First-principles data

Calculations on triclinic CuPtF6 (copper platinum fluoride) (P-1) with r2SCAN yield an avg. Bader charge (Cu) of 1.49 e, an avg. Bader charge (Pt) of 2.06 e and an avg. Bader charge (F) of -0.59 e.
With r2SCAN+rVV10, we obtain for cubic ZnTa4Te4Se4 (F-43m) an avg. Bader charge (Zn) of 0.51 e, an avg. Bader charge (Ta) of 1.44 e, an avg. Bader charge (Te) of -0.69 e and an avg. Bader charge (Se) of -0.87 e.
With r2SCAN+rVV10, we obtain for monoclinic C13H10O4S2 (P2_1/m) an avg. Bader charge (C) of 0.10 e, an avg. Bader charge (H) of 0.07 e, an avg. Bader charge (O) of -1.27 e and an avg. Bader charge (S) of 1.55 e.
With r2SCAN, we obtain for cubic Fr2RbLuF6 (francium rubidium lutetium fluoride) (Fm-3m) an avg. Bader charge (Fr) of 0.94 e, an avg. Bader charge (Rb) of 0.90 e, an avg. Bader charge (Lu) of 2.32 e and an avg. Bader charge (F) of -0.85 e.